Crystal, Space group, System, Theory, Result
LaScAl2, #123, "Zn at the Al position (Zn_Al), 5% Zn", PBEsol, density of states within about 0.4 eV of the Fermi energy 0.618 states/eV per atom
Hf2NbC3, P-3m1, "Ti substituting for Nb, 1 in 4", HSE06, density of states within about 0.4 eV of the Fermi energy 0.178 states/eV per atom
Ca2Ir3PdGe4, #115, "neutral Pd on the Ca site (Pd_Ca), 30-atom cell", PBEsol, density of states within about 0.4 eV of the Fermi energy 0.420 states/eV per atom
Pt3Li, #166, -, vdW-DF3-opt1, density of states within about 0.4 eV of the Fermi energy 0.592 states/eV per atom
Sc6P3As2Sb, #12, "neutral P-site vacancy (V_P) (site 2 of 2), 36-atom cell", HSEsol, density of states within about 0.4 eV of the Fermi energy 0.163 states/eV per atom
Heusler MgNi2Sb, -, -, HISS, density of states within about 0.4 eV of the Fermi energy 0.278 states/eV per atom
GdIrIn, #157, "Pt at the Ir position (Pt_Ir) (next to 6 Gd and 3 In), 1 in 9", HSE06, density of states within about 0.4 eV of the Fermi energy 0.529 states/eV per atom; near-EF spin polarization 11.02 %; cell spin magnetic moment 64.77 μB; maximum local spin moment 7.132 μB
Sc4SiTe3, #13, "neutral Sc on the Te site (Sc_Te) (site 2 of 3), 32-atom cell", HSE06, density of states within about 0.4 eV of the Fermi energy 0.441 states/eV per atom
Hf4CN2, #119, "B at the N position (B_N) (site 1 of 2), 1 in 10", PBEsol, density of states within about 0.4 eV of the Fermi energy 0.462 states/eV per atom
Pt3Ag3Te8, #166, "neutral Ag on the Te site (Ag_Te) (next to 1 Ag and 3 Pt), 28-atom cell", r2SCAN, density of states within about 0.4 eV of the Fermi energy 0.521 states/eV per atom
TiRh4Al5, #123, "neutral Al-site vacancy (V_Al) (site 3 of 3), 40-atom cell", r2SCAN+SOC, density of states within about 0.4 eV of the Fermi energy 0.368 states/eV per atom
BaSnGe, #13, -, r2SCAN, density of states within about 0.4 eV of the Fermi energy 0.139 states/eV per atom
Ru3RhPt2, #156, -, r2SCAN+D3(BJ), density of states within about 0.4 eV of the Fermi energy 1.006 states/eV per atom
Sr2PtPd3, R-3m, "neutral Pd vacancy, 24-atom cell", OFR2, density of states within about 0.4 eV of the Fermi energy 0.440 states/eV per atom
MgScAu4Al2, #166, "neutral Al on the Au site (Al_Au) (next to 4 Al, 6 Au, 3 Mg and 1 Sc), 32-atom cell", r2SCAN, density of states within about 0.4 eV of the Fermi energy 0.352 states/eV per atom
Sn4S7Te, #6, -, rev-vdW-DF2, density of states within about 0.4 eV of the Fermi energy 0.111 states/eV per atom